Relaxed structures from a DFT study of one Kr atom on free-standing monolayer h-BN with a triangular 16-atom hole (ten B and six N) whose 12 rim atoms are replaced by O; the relaxed defect's two sides differ

They can include metastable forms, forms that only their symmetry keeps from distorting, and reference structures, such as a clean host or a free molecule. Many lattices were held, and may come from another functional. Learned potentials proposed many of the starting structures, and made any amorphous part.

A sheet (54 B, 1 Kr, 46 N and 12 O atoms), relaxed in r2SCAN+rVV10:
113
Lattice="19.9864 0 0 -9.9932 17.3087 0 0 0 14" pbc="T T F"
O 5.014 1.318 5.705
O 14.947 1.318 5.728
B 6.174 2.087 5.727
B 13.787 2.087 5.741
N 6.147 3.549 5.72
N 13.814 3.549 5.732
N 8.71 3.592 5.731
N 11.251 3.592 5.735
O -1.237 3.681 5.738
O 1.211 3.681 5.731
O 3.648 3.683 5.712
O 16.313 3.683 5.73
B 4.895 4.303 5.73
B 7.431 4.29 5.727
B 9.981 4.313 5.729
B 12.53 4.29 5.734
B 15.067 4.303 5.743
N 7.466 5.747 5.731
N 12.495 5.747 5.736
N 9.98 5.762 5.723
B 8.726 6.487 5.728
B 11.235 6.486 5.73
N 8.736 7.948 5.732
N 11.225 7.948 5.734
B 9.98 8.706 5.729
N 9.98 10.188 5.726
B 8.701 10.896 5.736
B 11.26 10.896 5.734
O 8.615 12.286 5.724
O 11.346 12.285 5.717
B -7.463 13.005 5.749
O -7.423 14.397 5.723
O 7.398 14.397 5.735
O -6.199 16.517 5.718
O 6.174 16.517 5.737
B -5.013 17.247 5.743
N 7.464 1.421 5.761
N 9.98 1.434 5.782
N 12.497 1.421 5.77
B 8.719 2.148 5.758
B 11.242 2.148 5.762
B -2.462 4.343 5.764
B -0.013 4.34 5.772
B 2.437 4.343 5.754
N -2.492 5.782 5.826
N -0.013 5.782 5.849
N 2.466 5.783 5.821
N 4.963 5.753 5.765
N 14.998 5.753 5.773
B 3.723 6.49 5.817
B 6.22 6.476 5.759
B 13.741 6.476 5.764
B 16.238 6.489 5.822
N 6.232 7.926 5.782
N 13.728 7.926 5.785
B 4.983 8.647 5.835
B 14.978 8.647 5.838
B 7.482 8.662 5.759
B 12.479 8.662 5.761
N 7.479 10.112 5.766
N 12.481 10.112 5.765
B 6.222 10.817 5.813
B 13.739 10.817 5.813
N -6.231 12.259 5.812
N 6.205 12.259 5.815
B 7.438 13.005 5.757
N -4.992 14.406 5.834
N 4.966 14.406 5.838
B -6.241 15.127 5.757
B 6.216 15.128 5.769
N -3.752 16.553 5.81
N 3.727 16.553 5.817
B 4.988 17.248 5.76
B -2.511 17.288 5.81
B -0.013 17.3 5.833
B 2.486 17.288 5.816
B -1.254 6.506 5.87
B 1.229 6.506 5.869
N -3.758 7.929 5.865
N -1.26 7.94 5.925
N 1.234 7.941 5.924
N 3.732 7.929 5.862
B -2.511 8.652 5.916
B -0.013 8.659 5.949
B 2.485 8.652 5.914
N -5.005 10.089 5.86
N -2.509 10.09 5.946
N 2.483 10.091 5.944
N 4.979 10.089 5.858
B -3.755 10.808 5.911
B 3.729 10.808 5.909
N -3.746 12.247 5.916
N 3.72 12.248 5.913
B -4.986 12.969 5.857
B -2.501 12.968 5.94
B 2.475 12.968 5.938
B 4.96 12.969 5.858
N -2.5 14.407 5.914
N -0.013 14.413 5.94
N 2.474 14.407 5.913
B -3.744 15.119 5.856
B -1.257 15.134 5.907
B 1.232 15.134 5.907
B 3.719 15.119 5.859
N -1.26 16.576 5.856
N 1.234 16.576 5.858
N -0.013 10.095 5.98
B -1.261 10.811 5.973
B 1.235 10.811 5.972
N -1.257 12.25 5.976
N 1.231 12.25 5.975
B -0.013 12.972 5.969
Kr 2.581 1.491 8.295

A sheet (54 B, 1 Kr, 46 N and 12 O atoms), relaxed in r2SCAN+rVV10:
113
Lattice="19.9864 0 0 -9.9932 17.3087 0 0 0 14" pbc="T T F"
O 5.026 1.326 6.888
O 14.96 1.326 6.853
N 7.476 1.429 6.918
N 9.993 1.442 6.923
N 12.51 1.429 6.901
B 6.186 2.095 6.897
B 13.8 2.094 6.874
B 8.731 2.156 6.91
B 11.255 2.156 6.902
N 6.16 3.557 6.891
N 8.722 3.599 6.891
N 11.264 3.599 6.885
N 13.826 3.557 6.875
O -1.224 3.688 6.893
O 1.224 3.688 6.897
O 3.661 3.69 6.891
O 16.325 3.69 6.879
B -2.45 4.35 6.914
B 0 4.347 6.928
B 2.45 4.35 6.921
B 4.907 4.31 6.903
B 7.443 4.297 6.892
B 9.993 4.321 6.887
B 12.543 4.297 6.883
B 15.079 4.311 6.89
N 4.975 5.761 6.932
N 7.478 5.754 6.897
N 9.993 5.77 6.886
N 12.508 5.755 6.892
N 15.011 5.761 6.923
B 6.233 6.484 6.924
B 8.738 6.494 6.892
B 11.248 6.494 6.891
B 13.754 6.484 6.918
N 6.245 7.933 6.944
N 13.741 7.933 6.942
N 8.749 7.955 6.895
N 11.237 7.955 6.896
B 7.494 8.669 6.919
B 9.993 8.714 6.892
B 12.492 8.669 6.921
N 7.492 10.119 6.919
N 12.494 10.12 6.927
N 9.993 10.196 6.886
B 8.714 10.904 6.888
B 11.272 10.904 6.899
N 6.218 12.267 6.949
O 8.628 12.293 6.865
O 11.358 12.293 6.889
B -7.452 13.013 6.918
B 7.451 13.013 6.89
O -7.412 14.405 6.897
O 7.412 14.405 6.86
B -6.23 15.136 6.926
B 6.229 15.135 6.889
O -6.188 16.526 6.896
O 6.187 16.525 6.854
N 3.74 16.56 6.932
B -5.002 17.256 6.915
B 2.498 17.295 6.938
B 5.002 17.256 6.878
B 9.993 -0.001 6.966
N -2.479 5.79 6.972
N 0 5.789 6.997
N 2.479 5.79 6.979
B -3.736 6.497 6.97
B -1.241 6.513 7.014
B 1.241 6.513 7.017
B 3.736 6.497 6.976
N -3.745 7.937 7.01
N 3.745 7.937 7.014
B -4.996 8.655 6.988
B 4.996 8.655 6.989
N -4.992 10.097 7.008
N 4.992 10.097 7.005
B -6.235 10.825 6.969
B -3.742 10.816 7.05
B 3.742 10.816 7.045
B 6.235 10.825 6.958
N -6.219 12.267 6.97
N 3.733 12.256 7.04
B -4.973 12.977 7.006
B 4.973 12.977 6.984
N -4.98 14.414 6.987
N -2.487 14.414 7.044
N 2.487 14.414 7.03
N 4.98 14.414 6.956
B -3.732 15.127 7.001
B -1.245 15.142 7.035
B 1.245 15.142 7.026
B 3.732 15.127 6.975
N -3.74 16.561 6.963
N -1.247 16.583 6.992
N 1.247 16.583 6.982
B -2.499 17.296 6.958
Kr -0.003 0.01 7.147
N -1.247 7.948 7.063
N 1.246 7.948 7.064
B -2.498 8.66 7.055
B 0 8.667 7.083
B 2.498 8.66 7.056
N -2.496 10.098 7.081
N 0 10.103 7.109
N 2.496 10.099 7.079
B -1.248 10.819 7.102
B 1.248 10.819 7.1
N -3.733 12.256 7.051
N -1.244 12.258 7.099
N 1.245 12.258 7.096
B -2.488 12.976 7.069
B 0 12.98 7.089
B 2.488 12.976 7.059
N 0 14.421 7.059
